Simulation summary

Formula & Space group & System & Method & Relative energy per cell of 14 atoms (reference spin state: largest moment 1.3 μB, sum of moments 4.79 μB) [eV] \\
\hline
titanium aluminide & P4/mmm, no. 123 & free-standing [100] nanowire (d = 0.85 nm), indices of the four-atom cell, 14 atoms per repeat, as Al7Ti7, in a competing spin state with moments of up to 1.25 μB that sum to 3.53 μB & RPBE on rescaled r2SCAN geometries & 0.042 \\